| crystal | symmetry | functional | result |
|---|---|---|---|
| ScMgRh5P2 | P4/mmm | DFT-r2SCAN | unscreened free-carrier plasma energy ħω_p 4.31 eV; lowest unscreened intraband plasma energy over electric-field directions 4.26 eV; lowest bulk plasmon energy 18.97 eV; Q_LSP (−ε′/ε″) at 633 nm 0.39; solar energy absorption of an opaque layer 36 %; visible light transmittance of a 10 nm film 22 % |
| C13H14FNO6 | P-1, no. 2 | r²SCAN+rVV10 | enthalpy of formation -0.35 eV/atom |
| DyFeGe2 | P21/m | DFT-r2SCAN | ρ × λ (worst axis) 48.6 ×10⁻¹⁶ Ω m² |
| Cu2GdZn3 | P6/mmm, no. 191 | DFT-r2SCAN | unscreened free-carrier plasma energy ħω_p 5.24 eV; lowest unscreened intraband plasma energy over electric-field directions 4.69 eV; lowest bulk plasmon energy 12.71 eV; Q_LSP (−ε′/ε″) at 633 nm 0.73; solar energy absorption of an opaque layer 33 %; visible light transmittance of a 10 nm film 39 % |